DFT results

LAK with a full core hole on r2SCAN geometries run on a-In-Ga-O (cation ratio In:Ga = 1:1), O atom (neighbours Ga at 1.82 Å (which has 4 O), Ga at 1.90 Å (4 O), In at 2.25 Å (5 O), In at 2.56 Å (7 O); 2.57 Å from the defect) at an O vacancy (charge +2; the missing O was bonded to 2 In and 1 Ga; nearest metals Ga at 2.5 Å, In at 2.5 Å, In at 2.6 Å, Ga at 2.7 Å and In at 3.4 Å) (remark: such values missed their lab check; a learned potential made the glass) finished: ΔE_onset (O K-edge XAS, relative to the same atom without the defect) = -0.14 eV, O K-edge XAS centroid shift vs. the same atom in the defect-free structure = -0.25 eV
r2SCAN with half a core hole run on InGaZnO₄ (amorphous, low density, 5.24 g/cm³), O atom (neighbours Ga at 1.84 Å (which has 4 O), Zn at 1.94 Å (4 O), In at 2.08 Å (5 O); 3.29 Å from the defect) at an O vacancy (charge 0; the missing O was bonded to 1 In, 1 Ga and 1 Zn; nearest metals Zn at 1.6 Å, Ga at 1.8 Å, In at 2.5 Å, Zn at 2.6 Å and In at 3.1 Å) (remark: such values missed their lab check; a learned potential made the glass) finished: ΔE_onset (O K-edge XAS, relative to the same atom without the defect) = -0.39 eV, O K-edge XAS centroid shift vs. the same atom in the defect-free structure = 0.18 eV